Simulation summary

Formula, Symmetry, System, Theory, Remark, Calculated electronic band gap [eV], experiment
plumbous chloride, "Fm-3m, #225", uniaxially strained by -1.5% along [110], HSE06, -, 4.34, "unstrained PbCl2 (orthorhombic, Pnma): band gap = 4.88 eV (298 K)"
indium(II) selenide, -, nanosheet, LDA, -, 1.28, -
BaSnO2S, "P4/mmm, #123", at 5 GPa, PBEsol, -, 0.00, -
PdSeS, "Pca2_1, #29", -2% (001) biaxial strain, PBE, doubtful: the gap is so narrow that the bands may be crossed or inverted, 0.07, unstrained PdSeS (PdS2 type): band gap = 0.65 eV
Hf2Ag, "I4/mmm, #139", -, r2SCAN, -, 0.00, -
Co5Ge2Si3, P4/mmm, +2.25% biaxial strain in the (001) plane, PBE, -, 0.00, -
rhombohedral potassium metaniobate, "R3m, #160", -, HSE06, -, 3.64, -
NaCuZnTe2, "P-4m2, #115", -, PBE+D3(BJ)+SOC, -, 0.34, -